Calculations on CuTa (space group R-3m) (+2.25% biaxial strain in the (0001) plane, other dimensions held) with DFT (PBEsol) (remark: doubtful) yield an energy relative to the unstrained cell of 18.66 meV/atom.
Calculations on Zn3HgSe2Te2 (space group Pmm2) (+1% biaxial strain in the (001) plane) with r2SCAN meta-GGA yield a longest distance from Hg to its first shell of neighbours of 2.800 Å and a strain normal to the (001) plane of -1.215 %.
Calculations on SnSi3Ge4 (space group P-43m) (-1.5% biaxial strain in the (111) plane) with GFN1-xTB (tight binding) yield an energy relative to the unstrained cell of 4.717 meV/atom and a mean in-plane stress, positive in tension of -2.108 GPa.
Calculations on SnZrHfS6 (space group P3m1) with DFT (PBE) yield a lattice constant a of 4.474 Å, a lattice constant c of 11.33 Å, a density of 4.909 g/cm³, a mean distance to the nearest neighbour of 2.639 Å, a shortest distance from Sn to its first shell of neighbours of 2.888 Å and a longest distance from Sn to its first shell of neighbours of 2.891 Å.
With DFT-LDA, we obtain for a 2D form of TlI an ionization energy of 5.2 eV.
Calculations on Al5GaIn2N8 (space group P3m1) (+1.6% biaxial strain in the (0001) plane, other dimensions held) with PET-MAD-S 1.6 (machine-learned potential) yield an energy relative to the unstrained cell of 8.044 meV/atom and a mean in-plane stress, positive in tension of 6.638 GPa.
With DFT-LDA, we obtain for Sn2Cs2Br3I3 (space group Pmmm) (-1.5% biaxial strain in the (001) plane) (remark: doubtful) an energy relative to the unstrained cell of 3.772 meV/atom.
With MACE-MPA-0 (machine-learned potential), we obtain for Ta2RuTiPb4O12 (space group I4/mmm) an elastic constant C44 of 50.24 GPa.